| Compound | Case | Functional | Remark | lg of the substrate-to-substrate uptake rate ratio, Cu(111) divided by SiO2, T = 150 °C |
|---|---|---|---|---|
| bare Cu(111) versus amorphous SiO2 with 4.1 OH per nm² | initial uptake of isopropoxodimethylaluminium after the inhibitor acetic acid (100 Pa; a layer with a one-molecule gap in each cell wherever it stays), precursor at 10 Pa | transition-state theory on rev-vdW-DF2//r2SCAN+rVV10 (no better than guessing on published processes) | this method missed its lab check on sticking probabilities; first steps on ideal surfaces, not a film's selectivity; one patch of a glass that a learned potential made; the reference surface relaxed to a lower form; the slab has a lower form; this approach missed its lab check on selectivity; uptake on Cu(111) may be too low | -1.6 |